PET-OMat-S (machine-learned potential) run on Pd3PtHg2Te6 (space group C2/m) finished: transverse speed of sound in a polycrystal = 1.377 km/s, elastic Debye temperature = 156.3 K
PET-OMat-S (machine-learned potential) run on NaBeAs (space group P63/mmc), (11-20) slab, d_slab = 3.8 Å finished: surface energy = 0.69 J/m2
PBE run on A15 Nb3Os (space group Pm-3n), neutral vacant Os site (Va_Os), 32-atom cell, Nb-rich growth conditions finished: defect formation energy = 3.35 eV
LDA run on Pb2NbTiO6 (space group P4/mmm), vanadium-for-Ti substitution, sublattice concentration 1/4 finished: lattice constant a = 3.948 Å, lattice constant c = 7.864 Å, mean distance from the doped site to its 6 nearest neighbours = 1.965 Å, change in volume per atom = -0.415 %
PBE+D3(BJ) run on TiS3 (space group P21/m), Cl-for-S substitution (Cl_S) (site 3 of 3), biaxial ε∥ = +0.75% on (001), 4.17% Cl finished: lattice constant a = 4.934 Å, lattice constant b = 3.400 Å, lattice constant c = 8.616 Å, mean distance from the doped site to its nearest neighbour = 2.518 Å, change in volume per atom = -0.199 %
RPBE run on ScTaC2 (space group R-3m), (11-20) slab, d_slab = 6.3 Å finished: density of states within about 0.2 eV of the Fermi level = 0.185 states/eV per atom
BLYP run on ReSTe (space group F-43m), (001) slab, d_slab = 10.2 Å (remark: doubtful: it includes the strain energy of another functional's geometry) finished: surface energy = 0.28 J/m2
AM05 run on trigonal LiNbO3, neutral Nb antisite on the Li site (Nb_Li), vs. pure elements, 40 atoms/cell (remark: doubtful: it includes the strain energy of another functional's geometry) finished: defect formation energy = 2.24 eV
r2SCAN+rVV10 run on MoTaS4 (space group P-6m2), neutral Mo vacancy, 24-atom cell, from the pure elements (remark: doubtful: it includes the strain energy of another functional's geometry) finished: defect formation energy = 7.06 eV
PBE+D3(BJ) run on InTe (space group R3m), sheet, 1 layer finished: ionization energy = 5.45 eV
PET-OMAD-S (machine-learned potential) run on Ta3CN2 (space group P-6m2), Sb-for-Ta substitution (Sb_Ta) (next to 6 N), sublattice concentration 1/12 finished: substitution energy = 5.55 eV
LDA run on Ta3Ti (space group Cmmm), (010) slab, d_slab = 9.3 Å (remark: doubtful: it includes the strain energy of another functional's geometry) finished: surface energy = 2.68 J/m2
r2SCAN+rVV10 run on Ba2SrZr2SnO9 (space group Cmmm), N-for-O substitution (N_O) (site 2 of 4), sublattice concentration 1/18 finished: net spin moment of the cell = 1 μB, largest spin moment on one atom = 0.646 μB
PBEsol run on Ag2Ga2SeS3 (space group C2) finished: density = 5.011 g/cm³, mean distance to the nearest neighbour = 2.370 Å, lattice constant a = 12.11 Å, lattice constant b = 5.683 Å, lattice constant c = 5.776 Å, β of the conventional cell = 117.9 °
LDA run on GeSb2Se2Te2 (space group R3m), 2D slab, layer number N = 1 (remark: doubtful: it includes the strain energy of another functional's geometry) finished: energy of formation = -0.12 eV/atom
HSE06@PBE run on InAl3As4 (space group Cm), (010) slab, d_slab = 10.2 Å finished: computed band gap = 1.44 eV